* α-cristobalite SiO2(101) with 4.9 Si-CH3 per nm², etch step (*O)3Si(CH3) + HF(g) + NH3(g) → (*O)2SiF(CH3) + *OH + NH3(g) (HF breaking the Si-O back bond, with NH3 as the proton's relay), 1.63 nm² cell: r²SCAN+rVV10 (remark: this method missed its lab check on barriers; the saddle may be that of another motion) activation energy from the adsorbed state 1.08 eV, TS energy relative to isolated reactants 0.06 eV, activation energy of the reverse reaction starting from the adsorbed products 0.33 eV, max(E_later − E_earlier) over all pairs of states on the reaction pathway, desorption included 1.08 eV
* single Bi adatom on clean ZrN(100): transition-state theory on r²SCAN+rVV10 (remark: this method missed its lab check on barriers; the program warned about an electronic state) jump rate per path along the easiest diffusion direction at 25 °C 5.4 s⁻¹, jump rate per path along the easiest diffusion direction at 100 °C 1200 s⁻¹, jump rate per path along the easiest diffusion direction at 250 °C 550000 s⁻¹, jump rate per path along the easiest diffusion direction at 400 °C 1.7e+07 s⁻¹